Simulation summary

Formula; Case; Functional; Remark; Result
perovskite-structured BaTiO3 with 1 vacancy on the Ti sublattice and 2 on the O sublattice per 8 f.u.; most stable ordering identified (Cm), optimized at zero stress; GGA-PBEsol; not checked against measurements; calculated band gap 1.9 eV
4H-SiC; defect pair of interstitial carbon and a carbon-on-silicon antisite defect, 4H structure, net charge +2, Cs-symmetric geometry; HSE06 at r²SCAN's lattice; -; bond length C-C (the shortest at the defect) 1.403 Å